Simulation summary

Formula & Symmetry & System & Functional & Remark & Substitution energy [eV] \\
\hline
Nb1 Te4 & C2/c & Rh substituting for Nb, sublattice concentration 1/6 & HSE06 & doubtful: it includes the strain energy of another functional's geometry & 2.39 \\